DFT results

| Formula | Space group | System | Method | Remark | DOS within ~0.4 eV of E_F [states/eV per atom] |
|---|---|---|---|---|---|
| cubic Laves phase Ni2Hf | - | - | RPBE | - | 0.766 |
| Cu4SrAs2 | #166 | - | DFT-PBE | - | 0.229 |
| CuPt-ordered In2AsSb | #160 | mercury substituting for indium (next to 1 As and 3 Sb), 1 out of 14 | DFT-PBEsol | - | 0.150 |
| Ti2TaBa3O9 | #164 | nitrogen substituting for oxygen (next to 2 Ti), 1 out of 18 | DFT-r2SCAN | doubtful | 0.143 |